Calculated properties

optB88-vdW//rev-vdW-DF2 gives CF2O* → CF2* + O* on Rh(111) (remark: the same calculation in rev-vdW-DF2 missed its lab check) an activation barrier from the adsorbed reactant of 0.95 eV and an energy of the transition state relative to the gas-phase reactant of 0.34 eV.
r2SCAN+rVV10//rev-vdW-DF2 gives CH3CH2CH2C* → CH3CH2CHC* + H* on Ru(10-11) (remark: the same calculation in rev-vdW-DF2 missed its lab check) an activation barrier from the adsorbed reactant of 0.53 eV.
optB88-vdW//rev-vdW-DF2 predicts that cyclo[C(CH2CH3)(SiH2)CHCHCHCH]* → EtCp* + SiH2* on Ni/Si-terminated NiSi(111) (remark: the same calculation in rev-vdW-DF2 missed its lab check; a lower path, on which other bonds change too, may exist) has an activation barrier from the adsorbed reactant of 0.85 eV.
optB88-vdW//rev-vdW-DF2 predicts that the reaction CH3C(CH3)OH* → CH3C(CH2)OH* + H* on Cu(111) (remark: the same calculation in rev-vdW-DF2 missed its lab check) has an activation barrier from the adsorbed reactant of 0.51 eV.
optB88-vdW//rev-vdW-DF2 gives the reaction Cu(acac)2* → Cu(acac)* + acac* on Al-terminated θ-CuAl2(001) precovered with 1.1 acac per nm² (1.83 nm² cell, acac: acetylacetonate) (remark: the same calculation in rev-vdW-DF2 missed its lab check on clean surfaces' barriers; it may split as it lands; the barrier may be far too high, as the path may not begin at the reactant's lowest pose; the surface itself rearranges) an activation barrier from the adsorbed reactant of 1.28 eV.
rev-vdW-DF2 predicts that the reaction cyclo[CH(SiCl2)CHCHCHCH]* → cyclo[CH(SiCl)CHCHCHCH]* + Cl* on Si-terminated hexagonal MoSi2(10-11) (remark: this method missed its lab check) has an activation barrier from the adsorbed reactant of 0.12 eV.
rev-vdW-DF2 gives the dissociation of adsorbed AlH(CH3)Cl into adsorbed Al(CH3)Cl and H on the Al/Ni-terminated NiAl(110) surface (remark: this method missed its lab check) an activation barrier from the adsorbed reactant of 0.08 eV and an energy of the transition state relative to the gas-phase reactant of -1.86 eV.
RPBE//rev-vdW-DF2 gives the reaction RuH* → Ru* + H* on Ru/Si-terminated CsCl-type RuSi(110) an activation barrier from the adsorbed reactant of 0.47 eV.
RPBE//rev-vdW-DF2 gives the surface reaction SiClN(CH3)2_ads → N(CH3)2_ads + SiCl_ads at the Co/Si-terminated (100) surface of CoSi an activation barrier from the adsorbed reactant of 1.05 eV.
r2SCAN+rVV10//rev-vdW-DF2 gives the elementary step cyclo[CH(SiCl2)CHCHCHCH]* → cyclo[CH(SiCl)CHCHCHCH]* + Cl* over Si-terminated RhSi(011) (MnP structure, lattice parameters b < a < c) (remark: the same calculation in rev-vdW-DF2 missed its lab check) an activation barrier from the adsorbed reactant of 0.49 eV.
RPBE//rev-vdW-DF2 gives the CoSi2(111) surface reaction SiH2Cl2* → SiHCl2* + H* (Si-terminated slab, 16.1 at./nm² of preadsorbed Si) (1.12 nm² cell) (remark: the reactant is unbound in this method, so this means little) an activation barrier from the adsorbed reactant of 0.75 eV.
optB88-vdW//rev-vdW-DF2 gives the reaction cyclo[CH(SiH3)CHCHCHCH]* → cyclo[CH(SiH2)CHCHCHCH]* + H* on Si-terminated C49-TiSi2(021) (axes a < c < b) (remark: the same calculation in rev-vdW-DF2 missed its lab check) an activation barrier from the adsorbed reactant of 0.33 eV and an energy of the transition state relative to the gas-phase reactant of -1.16 eV.